First-principles data

RbSbSe2 (P-1), neutral Se vacancy, Se-rich by r2SCAN+rVV10 -> ΔE_f 1.44 eV